Simulation summary

According to rSCAN, hexagonal AgGaHf (space group P-6m2) (remark: doubtful: it includes the strain energy of another functional's geometry) has a ΔHf of -0.3 eV/atom.